Computed values

| Crystal | Functional | Remark | Log10 of the forward rate constant in s⁻¹ (200 °C) | Log10 of the forward rate constant in s⁻¹ (300 °C) | Log10 of the forward rate constant in s⁻¹ (400 °C) | Log10 of the backward rate constant in s⁻¹ (300 °C, per site at unit coverages) |
|---|---|---|---|---|---|---|
| the reaction Zr(N(CH3)2)* → Zr* + N(CH3)2* on Al-terminated D023-ZrAl3(110) | harmonic transition-state theory on r²SCAN+rVV10//rev-vdW-DF2 | the same calculation in rev-vdW-DF2 missed its lab check on barriers; the barrier may be too low, as DFT didn't follow the whole path; an earlier saddle may be higher | 0.9 | 2.8 | 4.2 | 3.8 |